Simulation summary

We ran transition-state theory on HSE06-D3(BJ)//r2SCAN+rVV10 on the reaction [C2H5O]* + HfCp(NMe2)3 → NMe2* + [C2H5O]Hf(C5H5)(NMe2)2 (HfCp(NMe2)3 = (cyclopentadienyl)tris(dimethylamido)hafnium) at a full inhibitor layer of ethanol (bound by EtOH + OH* → C2H5O* + H2O; 5.9 per nm²), less one molecule per cell, on amorphous HfO₂ with 6.7 OH/nm² (1.19 nm² surface unit cell, gas-phase pressure of 10 Pa) (remark: not checked against measurements; a higher saddle may lie on the way; from a constrained structure, not a true saddle; one patch of a glass that a learned potential made; the constraint may raise the top; with estimated vibrations) and found that its log10 of the rate constant of the reaction from the adsorbed state in s⁻¹ (250 °C) is -20.8.
We ran transition-state theory on rev-vdW-DF2//r2SCAN+rVV10 on the reaction FC6H4NH2 → C6H5FN* + H* (by C-H scission) on clean W(110) (1.13 nm² surface unit cell, gas-phase pressure of 10 Pa) (remark: this method missed its lab check on sticking probabilities; with estimated vibrations) and found that its log10 of the rate constant of the reaction from the adsorbed state in s⁻¹ (250 °C) is 6.4.